Calculations on C4Br4S3 (P-1) (+1.5% (010) biaxial strain) with r²SCAN+D3(BJ)-ATM (remark: doubtful) yield a hole effective mass (harmonic mean over directions) of 2.781 m₀. Calculations on C16H12N8Te2 (P-1) with HSE06+D3 (remark: doubtful) yield a hole effective mass (harmonic mean over directions) of 3.959 m₀. With PBEsol+D3(BJ), we obtain for cubic KCdF3 (Pm-3m) (on the lattice of RbCdF3) (remark: doubtful) a hole effective mass (harmonic mean over directions) of 0.961 m₀. With DFT (LDA), we obtain for SiClF3 (Cmc21) (at 3 GPa) (remark: doubtful) a hole effective mass (harmonic mean over directions) of 2.490 m₀. Calculations on InAl3STe5 (Cm) (at 3 GPa) with DFT (LDA) (remark: doubtful) yield a hole effective mass (harmonic mean over directions) of 0.546 m₀. With DFT-PBEsol, we obtain for InScYN3 (Imm2) (remark: doubtful) a hole effective mass (harmonic mean over directions) of 0.612 m₀. Calculations on TaSrH7 (P21/m) (at 3 gigapascals) with DFT-r2SCAN yield a hole effective mass (harmonic mean over directions) of 1.098 m₀. Calculations on C4H9NO2Se (P-1) with r²SCAN+D3(BJ) (remark: doubtful) yield a hole effective mass (harmonic mean over directions) of 2.636 m₀.